DFT results

Q: What does PET-OMAD-S (machine-learned potential) give for Sc2GaN3 (space group C2/m)?
A: The softest optical mode frequency at q = 0 (negative if unstable) is 93.40 cm^-1.

Q: What does PBEsol give for rhombohedral BaPdCdGa (space group #160) (under uniaxial strain of +2% in the [0001] direction)?
A: The softest optical mode frequency at q = 0 (negative if unstable) is 62.49 cm^-1.

Q: What does PBEsol give for PdSe2F (space group C2221)?
A: The softest optical mode frequency at q = 0 (negative if unstable) is 55.34 cm^-1.

Task: estimate the PBEsol result for orthorhombic In$_6$AsSb$_5$ (space group #25).
Answer: softest optical mode frequency at q = 0 (negative if unstable) 31.49 cm^-1, direction-averaged lattice contribution to the thermal conductivity at 300 K 8.973 W m⁻¹ K⁻¹ and lattice thermal conductivity (κ$_{xx}$ + κ$_{yy}$ + κ$_{zz}$)/3 at 300 K with one isotope per element 9.004 W m⁻¹ K⁻¹

Task: estimate the rVV10 result for monoclinic TaNbPt$_2$S$_6$Se$_2$ (space group #8).
Answer: softest optical mode frequency at q = 0 (negative if unstable) 49.31 cm^-1

Q: What does PBEsol give for orthorhombic Ag$_2$TeS (space group #36)?
A: The softest optical mode frequency at q = 0 (negative if unstable) is 27.45 cm^-1.

Task: estimate the HSE06 result for cubic TiMnRhGe (space group #216) (under biaxial strain of +0.8% in the (001) plane).
Answer: softest optical mode frequency at q = 0 (negative if unstable) 214.6 cm^-1

Q: What does SevenNet-l3i5 (machine-learned potential) give for In3AlAs2Sb2 (space group Cmm2) (+0.5% uniaxial strain along [010])?
A: The softest optical mode frequency at q = 0 (negative if unstable) is 41.44 cm^-1.